Compound; Symmetry; Method; Remark; net magnetization [Bohr magnetons per atom]
iron telluride; Fm3̄m, No. 225; LDA; not the ground state; 1.21